First-principles data

According to r2SCAN + spin-orbit coupling, YAgSnS3 (Pnma, orthorhombic) has a valence spin splitting of 0.00 meV, a valence spin splitting coefficient α of 0.00 eV Å, a conduction spin splitting of 0.00 meV and a conduction spin splitting coefficient α of 0.00 eV Å.
According to r2SCAN + spin-orbit coupling, Bi3BS6 (Cmc2_1, orthorhombic) has a valence spin splitting of 16 meV, a valence spin splitting coefficient α of 0.10 eV Å and a conduction spin splitting of 320 meV.
At the r2SCAN + spin-orbit coupling level, Cu2MgIn2S5 (Cm, monoclinic) shows a valence spin splitting of 0.00 meV, a valence spin splitting coefficient α of 0.09 eV Å, a conduction spin splitting of 0.00 meV and a conduction spin splitting coefficient α of 0.06 eV Å.
At the r2SCAN + spin-orbit coupling level, K2Hg2PtCl8 (C2/m, monoclinic) shows a valence spin splitting of 0.00 meV, a valence spin splitting coefficient α of 0.00 eV Å, a conduction spin splitting of 0.00 meV and a conduction spin splitting coefficient α of 0.00 eV Å.
According to r2SCAN + spin-orbit coupling, C5H7FO4 (P2_1/c, monoclinic) has a valence spin splitting of 0.00 meV, a valence spin splitting coefficient α of 0.00 eV Å, a conduction spin splitting of 0.00 meV and a conduction spin splitting coefficient α of 0.00 eV Å.
According to r2SCAN + spin-orbit coupling, RbKSiSe2S (C2/m) has a valence spin splitting of 0.00 meV, a valence spin splitting coefficient α of 0.00 eV Å, a conduction spin splitting of 0.00 meV and a conduction spin splitting coefficient α of 0.00 eV Å.
At the r2SCAN + spin-orbit coupling level, KLiSnCl6 (P-31c) shows a valence spin splitting of 0.00 meV, a valence spin splitting coefficient α of 0.00 eV Å, a conduction spin splitting of 0.00 meV and a conduction spin splitting coefficient α of 0.00 eV Å.
At the r2SCAN + spin-orbit coupling level, ZnZrNb2O8 (P2, monoclinic) shows a valence spin splitting of 2 meV, a conduction spin splitting of 6 meV and a conduction spin splitting coefficient α of 0.05 eV Å.